DFT results

Formula; Symmetry; System; Method; Remark; Surface energy [J/m^2]
ordered In0.25Al0.75As0.75Sb0.25(010) surface; Cm, no. 8; t_film = 6.3 Å; r2SCAN+D3(BJ); doubtful: it includes the strain energy of another functional's geometry; 0.87